the aqueous reaction H2O + Si(OH)(CH2SiH3)3 → SiH3(CH3) + Si(OH)2(CH2SiH3)2 (undissociated molecules at 1 mol/L in pure water, no explicit solvent) was studied in LC-ωPBE-D3(BJ)/SMD//B3LYP-D4 (remark: checked against only a few measurements), where its Gibbs free energy of reaction at 25 °C equals -88.0 kJ/mol.